Ru(0001) (clean surface), reaction Cu(hfac)2 → Cu(hfac)* + hfac* (Cu(hfac)2 = bis(hexafluoroacetylacetonato)copper), 1.57 nm² surface unit cell by optB88-vdW//r2SCAN+rVV10 (remark: r2SCAN+rVV10 missed its lab check on barriers; a higher saddle may lie on the way; an unconfirmed saddle) → transition-state energy (relative to the separated reactants) -3.83 eV
W(110) (clean surface), reaction [C4H9S]* + MoO2Br2 → Br* + [C4H9S]MoO2Br at a full inhibitor layer of butanethiol (bound by BuSH → C4H9S* + ½ H2; 6.1 per nm²), 1.48 nm² surface unit cell by r2SCAN+rVV10 (remark: not checked against measurements; from a constrained structure, not a true saddle; the top may be a constrained point on the way into the layer) → transition-state energy (relative to the separated reactants) 1.99 eV
methylated amorphous SiO2 with 2.8 × 10¹⁴ Si-CH3/cm² and 1.4 × 10¹⁴ OH/cm² (SiOCH model), reaction OH* + Si(nBu)(OH)3 → C4H11O3Si* + H2O (Si(nBu)(OH)3 = butyltrihydroxysilane), 1.45 nm² surface unit cell by ωB97M-V//r2SCAN+rVV10 with a CCSD(T) cluster correction (remark: r2SCAN+rVV10 missed its lab check on barriers; one patch of a glass that a learned potential made; the slab may have a lower form) → transition-state energy (relative to the separated reactants) 0.47 eV
amorphous Si3N4 film surface with NH2 and NH site densities of 4.3 and 4.3 nm⁻², respectively, reaction N-[C6H12BO2]* + Ru(EtCp)2 → N-Ru(EtCp)* + [C6H12BO2]EtCp (Ru(EtCp)2 = bis(ethylcyclopentadienyl)ruthenium) at a full inhibitor layer of pinacolborane (bound by HBpin + H* → BC6H12O2* + H2; 1.7 per nm²), 1.16 nm² surface unit cell by r2SCAN+rVV10 (remark: not checked against measurements; from a constrained structure, not a true saddle; its edge-sharing tetrahedra may be unusually reactive; one patch of a glass that a learned potential made; the slab has a lower form) → transition-state energy (relative to the separated reactants) 5.50 eV, activation barrier (from the adsorbed state) 6.24 eV
TiN(111), with a full layer of O in the places of the next N, and H on one O in three, carrying the product of O-H* + CoCp(CO)2 → O-Co(CO)2* + CpH, reaction Co(CO)2* + H2 → CoH(CO)2* + H* (with that H on an atom that held the fragment), 0.93 nm² surface unit cell by rev-vdW-DF2//r2SCAN+rVV10 (remark: not checked against measurements; the precursor's own reaction is doubtful) → transition-state energy (relative to the separated reactants) 0.35 eV, reaction energy (from the separated reactants to the adsorbed products) 0.31 eV
MoOF4-reacted AlN(0001) (N-H* → N-MoOF3*, HF byproduct) with an initial termination of NH2 on 3/4 and NH3 on 1/4 of the top Al sites, reaction MoOF3* + H2 → MoHF3(OH)*, 1.00 nm² surface unit cell by optB88-vdW//r2SCAN+rVV10 (remark: not checked against measurements; the polar slab has an unscreened field; the precursor's own reaction is doubtful; the reference surface relaxed to a lower form) → transition-state energy (relative to the separated reactants) 1.78 eV, reaction energy (from the separated reactants to the adsorbed products) 0.92 eV
Cu(100) (clean surface), reaction Hf(NMe2)4 → C8H23HfN4* + H* (by C-H scission; Hf(NMe2)4 = tetrakis(dimethylamido)hafnium) at a full inhibitor layer of butanethiol (bound by BuSH → C4H9S* + ½ H2; 5.9 per nm²), 1.01 nm² surface unit cell by r2SCAN+rVV10 (remark: not checked against measurements; a surface atom is drawn up, over an unknown barrier; from a constrained structure, not a true saddle) → transition-state energy (relative to the separated reactants) 3.56 eV, activation barrier (from the adsorbed state) 4.27 eV
a-Al2O3 (7.2 OH/nm²), reaction Ru(acac)3 → Ru(acac)2* + acac* (Ru(acac)3 = tris(acetylacetonato)ruthenium), 2.22 nm² surface unit cell by optB88-vdW//r2SCAN+rVV10 (remark: r2SCAN+rVV10 missed its lab check on barriers; one patch of a glass that a learned potential made; the slab has a lower form) → transition-state energy (relative to the separated reactants) 0.28 eV, largest barrier from a minimum on the path itself 2.04 eV
amorphous HfO2 with 6.7 OH per nm², reaction Hf(NEtMe)4 → HfC12H32N4(H)* (in which the surface's O-H bond parts, with what it took from the surface in brackets; Hf(NEtMe)4 = tetrakis(ethylmethylamido)hafnium) at a full inhibitor layer of ethanol (bound by EtOH + OH* → C2H5O* + H2O; 5.9 per nm²), less one molecule per cell,, 1.19 nm² cell by ωB97M-V//r2SCAN+rVV10 (remark: not checked against measurements; an unconfirmed saddle; one patch of a glass that a learned potential made) → transition-state energy (relative to the separated reactants) -0.34 eV, shift of the transition-state energy by the inhibitor (inhibited less uninhibited surface, each at its best site) 1.31 eV
bare TiC(100), reaction Hf(NMe2)4 → C8H23HfN4* + H* (by C-H scission; Hf(NMe2)4 = tetrakis(dimethylamido)hafnium) at a full inhibitor layer of butanethiol (bound by BuSH → C4H9S* + H*; 2.5 per nm²), 1.21 nm² cell by rev-vdW-DF2//r2SCAN+rVV10 (remark: not checked against measurements; an unconfirmed saddle) → transition-state energy (relative to the separated reactants) 0.29 eV, activation barrier (from the adsorbed state) 1.11 eV, shift of the transition-state energy by the inhibitor (inhibited less uninhibited surface, each at its best site) 1.51 eV
hydroxylated hexagonal La2O3(0001), with 10.0 OH per nm², reaction [C6H6N]* + MoCl5 → Cl* + [C6H6N]MoCl4 at a full inhibitor layer of aniline (bound by aniline + OH* → C6H6N* + H2O; 3.3 per nm²), less one molecule per cell,, 1.20 nm² cell by HSE06-D3(BJ)//r2SCAN+rVV10 (remark: not checked against measurements; its electronic state is in doubt; the slab has a lower form; the surface has many forms, and lower ones may exist) → transition-state energy (relative to the separated reactants) -1.55 eV
Mo(110), with half a layer of O in threefold hollows (2×1), reaction Hf(NMe2)4 → C8H23HfN4* + H* (by C-H scission, on the surface's metal atoms; Hf(NMe2)4 = tetrakis(dimethylamido)hafnium) at a full inhibitor layer of aniline (bound by aniline → C6H6N* + ½ H2; 3.9 per nm²), 1.82 nm² cell by r2SCAN+rVV10 (remark: not checked against measurements; the inhibitors move aside, over an unknown barrier) → transition-state energy (relative to the separated reactants) 0.65 eV, activation barrier (from the adsorbed state) 1.46 eV, shift of the transition-state energy by the inhibitor (inhibited less uninhibited surface, each at its best site) 3.20 eV
wurtzite CoO(0001) with 5.7 bridging OH per nm² (a model of native cobalt oxide), reaction [C2H5O]* + Hf(NMe2)4 → NMe2* + [C2H5O]Hf(NMe2)3 (Hf(NMe2)4 = tetrakis(dimethylamido)hafnium) at a full inhibitor layer of ethanol (bound by EtOH + OH* → C2H5O* + H2O; 5.7 per nm²), 1.40 nm² surface unit cell by r2SCAN+rVV10 (remark: not checked against measurements; an unconfirmed saddle) → transition-state energy (relative to the separated reactants) 1.32 eV, activation barrier (from the adsorbed state) 1.98 eV
amorphous MoO3 with 4.1 OH per nm² (a model of molybdenum's native oxide), reaction [C5H4N]H* + HfCl4 → [C5H4N]HfCl3* + HCl at a full inhibitor layer of pyridine (bound by pyridine → C5H4N* + H*; 2.0 per nm²), 1.46 nm² cell by rev-vdW-DF2//r2SCAN+rVV10 (remark: not checked against measurements; from a constrained structure, not a true saddle; one patch of a glass that a learned potential made) → transition-state energy (relative to the separated reactants) 0.13 eV
bare Co(0001), reaction Mo(PhEt)2 → C16H19Mo* + H* (by C-H scission; Mo(PhEt)2 = bis(ethylbenzene)molybdenum), 1.47 nm² cell by rev-vdW-DF2//r2SCAN+rVV10 (remark: r2SCAN+rVV10 missed its lab check on barriers; a higher saddle may lie on the way; a lower path may exist; a structure isn't fully relaxed) → transition-state energy (relative to the separated reactants) -1.22 eV
bare (110) face of NiAl, reaction MoO2Cl2 → MoOCl2* + O* at a full inhibitor layer of butanethiol (bound by BuSH → C4H9S* + ½ H2; 6.5 per nm²), 0.92 nm² surface unit cell by rev-vdW-DF2//r2SCAN+rVV10 (remark: not checked against measurements; from a constrained structure, not a true saddle; includes a rearrangement of the surface; the inhibitors move aside, over an unknown barrier; the top may be a constrained point on the way into the layer) → transition-state energy (relative to the separated reactants) 1.33 eV, shift of the transition-state energy by the inhibitor (inhibited less uninhibited surface, each at its best site) 2.97 eV